Task: estimate the DFT (PBEsol) result for orthorhombic In3GaTe2Se2 (F222).
Answer: V/N 27.6 A^3/atom